Calculated properties

## MoMnRhGe (space group F-43m)
r2SCAN results
reflectivity at 450 nm: 52 %
reflectivity at 550 nm: 56 %
reflectivity at 633 nm: 54 %
reflectivity at 650 nm: 54 %

## Mg2Ir3PtGe4 (space group P-4m2)
r2SCAN results
ε2^inter(3 eV): 10
ε2^inter(5 eV): 7.3

## NpO2(SO4) (space group P2_1/c)
r2SCAN results
VB1–VB2 splitting in the spin channel of the VBM: 0.00 eV
energy separation between the spin-up and spin-down valence-band maxima: 0.62 eV

## C20H14F2O3 (space group P-1)
r2SCAN+rVV10 results
⟨q_Bader⟩(C): 0.19 e
⟨q_Bader⟩(H): 0.09 e
⟨q_Bader⟩(O): -1.19 e
⟨q_Bader⟩(F): -0.69 e

## Zr2InGa2 (space group P4/mbm)
r2SCAN results
ε2^inter(3 eV): 19
ε2^inter(5 eV): 11

## K2ZrGe2O7 (space group C2/c)
r2SCAN results
splitting of the top two valence bands: 0.00 eV

## Sc2HfZnN (space group P4/mmm)
r2SCAN results
plasma frequency: 3.25 eV
rms electron group velocity at EF: 4.27 ×10⁵ m/s
interconnect figure of merit ρλ: 20.2 ×10⁻¹⁶ Ω m²
minimum unscreened plasma frequency: 2.92 eV
largest intraband plasma frequency: 3.82 eV
resistivity × MFP along the best axis: 15.3 ×10⁻¹⁶ Ω m²

## Nb2Ni9Al (space group P4/mmm)
r2SCAN results
mean imaginary part of the interband dielectric function from 800 to 2500 nm: 42

## Fr2K3H5 (space group C2/m)
HSE06 results
computed electronic band gap: 3.62 eV

## CoNiCuGe (space group F-43m)
r2SCAN results
net magnetization: 0.00 μB per atom

## VRh5In4 (space group P4/mmm)
r2SCAN results
mean V Bader volume: 9.6 Å^3
mean Rh Bader volume: 18.0 Å^3
mean In Bader volume: 15.0 Å^3

## Ca2Pt3InGe4 (space group P-4m2)
r2SCAN results
hyperbolic spectral bandwidth Δ(ħω): 0.00 eV
mean imaginary part of the interband dielectric function from 800 to 2500 nm: 27

## La2CuGe6 (space group Amm2)
r2SCAN results
EFG tensor eigenvalue Vzz for Cu: -1.26 ×10²¹ V/m²
quadrupole asymmetry parameter for copper: 0.54
Cu quadrupolar coupling constant CQ (absolute value): 6.72 MHz
highest pure quadrupole resonance frequency of copper: 3.52 MHz

## LaCuO3 (space group Pbcm)
r2SCAN results
2p-projected electron count per O site in the occupied bands: 4.8
occupied O 2p band centre relative to the VBM: -2.06 eV

## Ba2Pd6SnB (space group R-3m)
r2SCAN results
wavelength of the dip in reflectivity: 740 nm
reflectance at the dip: 41 %

## RbHg3F7 (space group C2/m)
r2SCAN results
me*: 0.44 mₑ